DFT results

1. CaSi2 (I41/amd): DFT (r2SCAN) shear modulus 43.2 GPa, Young's modulus 106 GPa, Poisson ratio 0.23, density 2.61 g/cm³, hydrostatic bulk modulus 63.3 GPa, universal anisotropy index 0.42; vs experimental value: density 2.58 g/cm³ (α-ThSi2 type, high-pressure high-temperature synthesised form, X-ray diffraction)
2. Cu<sub>5</sub>Sn<sub>2</sub>S<sub>7</sub> (C2, no. 5): DFT (r2SCAN) shear modulus 29.3 GPa, Young's modulus 78.1 GPa, Poisson ratio 0.33, density 4.74 g/cm³, hydrostatic bulk modulus 78.3 GPa, universal anisotropy index 1.0